First-principles data

- amorphous carbon-doped silicon oxide (SiCOH) with a methyl/Si molar ratio of unity (represented by Si22C22O33H66), reaction Si-O + H2O → Si-OH + H-O of one molecule with one Si-O bond, at one 1.65 Å bond picked for a low transition state and for a low product, with the attacked Si bonded to 3 O and 1 C, and the leaving O to 2 Si at an angle of 128° to the bond: rev-vdW-DF2 on r2SCAN+rVV10 geometries (remark: the same calculation in r2SCAN+rVV10 missed its lab check on reaction energies; the glass is a bond-switching model) energy change on reaction, starting from the free gas and the gas-free glass (negative when favoured) -0.56 eV
- amorphous In-Ga-Zn-O (In:Ga:Zn = 2:1:1), Zn atom (bonded to 3 O; to 4 O without the defect; 2.80 Å from the defect) at interstitial H (charge -1; as a hydroxyl; nearest metals In at 2.5 Å, In at 2.7 Å, Zn at 2.8 Å, Zn at 2.8 Å and In at 2.9 Å): r²SCAN (remark: such values missed their lab check; a learned potential made the glass; the structure isn't a minimum in HSE06; metals trap two of the electrons, and in HSE06 such forms are almost never as stable as charge +1; includes a lasting rearrangement of the glass) ⁶⁷Zn NMR quadrupolar coupling parameter C_Q 14.7 MHz, EFG asymmetry parameter η 0.38
- ordered In0.125Al0.875N (space group Cm, monoclinic), chromium in an interstitial position, an ordered alloy, with the pure elements as reservoirs: HSE06 (remark: a lower state may be missing; a hybrid suits this metal reservoir poorly; not checked against measurements) E_form (EF at midgap) 4.23 eV, preferred defect charge q with the electron chemical potential at mid-gap 2 e, defect formation energy at the valence band maximum (q = +3) -2.17 eV, defect formation energy at the valence band maximum (q = +2) -0.32 eV, defect formation energy at the valence band maximum (q = +1) 2.48 eV
- filled skutterudite LaRu4Sb12, r2SCAN structure: PBEsol Sharvin conductance per unit area through the (001) plane 0.197 ×10¹⁵ S/m², Sharvin conductance per unit area through the (110) plane 0.201 ×10¹⁵ S/m², Sharvin conductance per unit area through the (111) plane 0.204 ×10¹⁵ S/m²
- addition channel of the gas-phase MoO2I2 + HCHO reaction leading to Mo(HCOO)(OH)I2: ωB97M-V//ωB97X-D3(BJ) ratio of the Eckart tunneling-corrected to the uncorrected rate constant at 100 °C (highest TS, singlet pathway) 26, ratio of the Eckart tunneling-corrected to the uncorrected rate constant at 200 °C (highest TS, singlet pathway) 4.4, ratio of the Eckart tunneling-corrected to the uncorrected rate constant at 300 °C (highest TS, singlet pathway) 2.5, ratio of the Eckart tunneling-corrected to the uncorrected rate constant at 400 °C (highest TS, singlet pathway) 1.9
- Hf0.5Zr0.5O2 in the polar orthorhombic Pca2_1 structure with Al replacing 12.5% and Si replacing 6.25% of the cations, charge-balanced by vacancies on 3.12% of the O sites, stress-free, one quasi-random Hf13Zr13Al4Si2O62 cell: HSE06 (remark: the polar phase is strongly distorted) tr(ε^S)/3 (static, relative) 23.9, static dielectric constant along the long a axis at fixed strain 19.9, low-frequency dielectric constant along [010], clamped cell 25.0, clamped static relative permittivity along the polar axis c 26.9
- a single H adatom on Ni(100): transition-state theory on r2SCAN+rVV10 with RPBE's prefactor (remark: this method missed its lab check on barriers) k_hop per path along the easiest direction (T = 25 °C) 5.7e+10 s⁻¹
- dissociation of adsorbed Mo(OH) into adsorbed MoO and H on Mo(111): rev-vdW-DF2 (remark: this method puts whole depositions too far uphill) energy of reaction with all species adsorbed separately -0.48 eV